Q: What does DFT-LDA give for ZnMgSi2O6 in P3m1 (in the CdZnSi2O6 lattice)?
A: The calculated Eg is 0.97 eV.

Q: What does optB88-vdW give for 1T-HfSe2 in P-3m1 (+3% uniaxial strain along [0001], other dimensions held)?
A: The hole conductivity effective mass (directional harmonic mean) is 0.259 m₀, the energy relative to the unstrained structure is 2.862 meV atom⁻¹ and the uniaxial stress (tension positive) is 1.090 GPa.